{"compound": "O3-NaRuO2", "method": "RPBE", "magnetic moment per atom [Bohr magnetons per atom]": 0.25}
{"compound": "RuNi", "space_group": "P3m1", "method": "WC", "calculated Eg [eV]": 0.00}
{"compound": "In4AsSb3", "space_group": "P-43m", "method": "PBE+D3(BJ)", "calculated Eg [eV]": 0.00}
{"compound": "LiAuS", "space_group": "Fddd", "system": "+3% biaxial strain in the (100) plane, other dimensions held", "method": "PBE", "average nearest-neighbor distance [Å]": 2.441, "min. Au–1NN distance [Å]": 2.345, "longest center-to-vertex distance in the Au coordination polyhedron [Å]": 2.345}
{"compound": "Gd2SeP", "space_group": "R-3m", "method": "r2SCAN", "average electron speed at the Fermi level [10⁵ m/s]": 6.292, "largest local spin magnetic moment μ_spin [Bohr magnetons]": 6.810}
{"compound": "K5LiS6", "space_group": "Amm2", "method": "PBE", "effective mass of electrons [m_e]": 0.56}
{"compound": "LaLuAl2O6", "space_group": "R32", "system": "+1% uniaxial strain along [0001]", "method": "PBEsol", "remark": "doubtful", "directionally averaged hole effective mass (harmonic mean) [m_e]": 0.940}
{"compound": "ordered In0.5Al0.5P0.5Sb0.5", "space_group": "Pmm2", "system": "+2.4% uniaxial strain along [001], other dimensions held", "method": "GW (G₀W₀@PBE)", "calculated lowest direct band-gap energy E_dir [eV]": 0.540}